DFT results

Tl3Sc3Te2Se4 [#12], temperature: 300
functional: Boltzmann equation in r²SCAN
average relative linewidth ⟨Γ/ω⟩ at room temperature from the r2SCAN phonon Boltzmann equation: 10.70 %

Tl2BiSc5Te10 [#12], temperature: 300
functional: Boltzmann equation in r²SCAN
average relative linewidth ⟨Γ/ω⟩ at room temperature from the r2SCAN phonon Boltzmann equation: 9.92 %

MgVS2 [#166], temperature: 300
functional: Boltzmann equation in r²SCAN+rVV10
average relative linewidth ⟨Γ/ω⟩ at room temperature from the r2SCAN phonon Boltzmann equation: 1.10 %
off-diagonal share of the lattice thermal conductivity at room temperature from r2SCAN Boltzmann transport: 2.00 %

ZrWRe2N6 [Amm2], temperature: 300
functional: Boltzmann equation in r²SCAN
average relative linewidth ⟨Γ/ω⟩ at room temperature from the r2SCAN phonon Boltzmann equation: 0.27 %
off-diagonal share of the lattice thermal conductivity at room temperature from r2SCAN Boltzmann transport: 0.26 %

CsKMgCl4 [#62], temperature: 300
functional: Boltzmann equation in r²SCAN
average relative linewidth ⟨Γ/ω⟩ at room temperature from the r2SCAN phonon Boltzmann equation: 8.23 %

Bi2ZnO6 [#136], temperature: 300, grain: 50
functional: Boltzmann equation in r²SCAN
average relative linewidth ⟨Γ/ω⟩ at room temperature from the r2SCAN phonon Boltzmann equation: 1.84 %
off-diagonal share of the lattice thermal conductivity at room temperature from r2SCAN Boltzmann transport: 4.41 %

BeAlB [#216], temperature: 300, grain: 20
functional: Boltzmann equation in r²SCAN+rVV10
average relative linewidth ⟨Γ/ω⟩ at room temperature from the r2SCAN phonon Boltzmann equation: 1.37 %
off-diagonal share of the lattice thermal conductivity at room temperature from r2SCAN Boltzmann transport: 1.31 %

In2Se3 [#5], temperature: 300
functional: Boltzmann equation in r²SCAN+rVV10
average relative linewidth ⟨Γ/ω⟩ at room temperature from the r2SCAN phonon Boltzmann equation: 8.34 %

3R-CuScO2, temperature: 300
functional: Boltzmann equation in r²SCAN
average relative linewidth ⟨Γ/ω⟩ at room temperature from the r2SCAN phonon Boltzmann equation: 1.70 %
off-diagonal share of the lattice thermal conductivity at room temperature from r2SCAN Boltzmann transport: 1.00 %

LiTaI6 [R-3], temperature: 300
functional: Boltzmann equation in r²SCAN+rVV10
average relative linewidth ⟨Γ/ω⟩ at room temperature from the r2SCAN phonon Boltzmann equation: 10.53 %

YTaRu4Sn2 [#141], temperature: 300
functional: Boltzmann equation in r²SCAN
average relative linewidth ⟨Γ/ω⟩ at room temperature from the r2SCAN phonon Boltzmann equation: 0.35 %

Rb4Mg3Hg3Te8 [C2]
functional: Boltzmann equation in r²SCAN+rVV10
average relative linewidth ⟨Γ/ω⟩ at room temperature from the r2SCAN phonon Boltzmann equation: 8.36 %

K2B2OS4 [Pbcn], temperature: 300
functional: Boltzmann equation in r²SCAN
average relative linewidth ⟨Γ/ω⟩ at room temperature from the r2SCAN phonon Boltzmann equation: 10.08 %

Ag3Sn2Ge3P6 [I-43m], temperature: 300
functional: Boltzmann equation in r²SCAN
average relative linewidth ⟨Γ/ω⟩ at room temperature from the r2SCAN phonon Boltzmann equation: 2.59 %

Na2Cd3SnO6 [#151], temperature: 300
functional: Boltzmann equation in r²SCAN
average relative linewidth ⟨Γ/ω⟩ at room temperature from the r2SCAN phonon Boltzmann equation: 3.28 %
off-diagonal share of the lattice thermal conductivity at room temperature from r2SCAN Boltzmann transport: 22.08 %

Rb2TeO3 [P-3], temperature: 300
functional: Boltzmann equation in r²SCAN
average relative linewidth ⟨Γ/ω⟩ at room temperature from the r2SCAN phonon Boltzmann equation: 18.20 %